formula & case & functional & remark & result \\
\hline
surface reaction NH$_3$(ads) + I(ads) → NH$_2$(ads) + HI(ads) on Ru(0001) & - & r²SCAN+rVV10//rev-vdW-DF2 & not checked against measurements & reaction energy (each species adsorbed separately) 2.41 eV \\
the reaction CH3OH* → CH3* + OH* on Ni-terminated δ-Ni2Si(100) (axes b < a < c) & - & optB88-vdW//rev-vdW-DF2 & not checked against measurements & reaction energy (each species adsorbed separately) -0.68 eV \\
clean copper (111) surface & reaction Ti(NMe2)4 → Ti(NMe2)3* + NMe2* (Ti(NMe2)4 = tetrakis(dimethylamido)titanium), 0.88 nm² cell & r²SCAN+rVV10 & not checked against measurements & reaction energy (from the separated reactants to the adsorbed products, with the surface annealed) -1.34 eV \\
fragmentation of adsorbed SiH$_2$CH$_3$ into CH$_3$ and SiH$_2$ adspecies on Si-terminated CoSi$_2$(111) & - & optB88-vdW//rev-vdW-DF2 & not checked against measurements & reaction energy (each species adsorbed separately) -0.01 eV \\
β-Si3N4(0001) with 6.0 NH2 and 6.0 NH per nm² & reaction N-H* + ZrCl4 → N-ZrCl3* + HCl (first ligand exchange), 1.50 nm² cell & RPBE//r²SCAN+rVV10 & not checked against measurements & reaction energy (from the separated reactants to the separated products) 0.83 eV; reaction energy (from the separated reactants to the separated products, at the best site found) 0.57 eV; reaction energy (from the separated reactants to the adsorbed products, before desorption) 0.87 eV; desorption energy of the gaseous product -0.04 eV \\
surface reaction CH$_3$C(CH$_3$)O(ads) + O(ads) → CH$_3$C(CH$_2$)O(ads) + OH(ads) on Mo(110) & - & optB88-vdW//rev-vdW-DF2 & not checked against measurements & reaction energy (each species adsorbed separately) 0.55 eV \\
reaction Ir(Me-amd)(CO)2* + H* → Ir(CO)2* + HMe-amd* on Ir(111) & HMe-amd: N,N'-dimethylacetamidine, Me-amd: N,N'-dimethylacetamidinate & RPBE//rev-vdW-DF2 & this method puts whole depositions too far uphill & reaction energy (each species adsorbed separately) 0.38 eV \\
α-cristobalite SiO$_2$(101) with 4.9 single Si-OH groups per nm² & reaction O-SiMe2(NMe2)* + OH → O-SiMe2(OH)* + NMe2 (ligand's substitution by a radical; following O-H* + SiMe2(NMe2)2 → O-SiMe2(NMe2)* + HNMe2; the grafted Si is bonded to one O of the surface), 1.63 nm² cell & HSE06-D3(BJ)//r²SCAN+rVV10 & not checked against measurements & reaction energy (from the separated reactants to the separated products) -1.50 eV \\
dissociation of Al(acac)Cl$_2$* into Al(acac)Cl* and Cl* on Al/Ni-terminated NiAl(110) & acac: acetylacetonate & rev-vdW-DF2 & this method puts whole depositions too far uphill & reaction energy (each species adsorbed separately) -0.10 eV \\
CCHCHCHCCH$_2$CH$_2$CHO(ads) → CCHCHCHCCH$_2$CH$_2$CO(ads) + H(ads) on the Rh(111) surface & - & optB88-vdW//rev-vdW-DF2 & not checked against measurements & reaction energy (each species adsorbed separately) -0.62 eV \\
the reaction SiClF2* → SiF2* + Cl* on Si-terminated Mo3Si(110) & - & optB88-vdW//rev-vdW-DF2 & not checked against measurements & reaction energy (each species adsorbed separately) 0.38 eV \\
H-terminated 4H-SiC(0001) (one H per surface Si atom) & etch step (*C)2SiF2 + HF(g) → (*C)SiF3 + *CH (HF breaking the Si-C back bond; once the site has reacted with 1 HF), 0.98 nm² cell & r²SCAN+rVV10 & not checked against measurements; on the hexagonally stacked one of this polytype's two terraces; other bonds change too & reaction energy (from the separated reactants to the product) -0.97 eV \\